Calculated properties

Formula	Functional	Remark	Result
TiSe2(0001) [P-3m1]/In6WO12(0001) [R-3]	r²SCAN+rVV10 with HSE06 band edges	this method failed a lab check: a barrier's change between two metals on one substrate	n-type Schottky barrier 1.62 eV; p-type Schottky barrier 2.10 eV
Fm-3m NdS(100) on R3m MoS2(0001)	r²SCAN+rVV10	this method failed a lab check: work of separation	work per unit area to separate the interface into two free surfaces 0.74 J m⁻²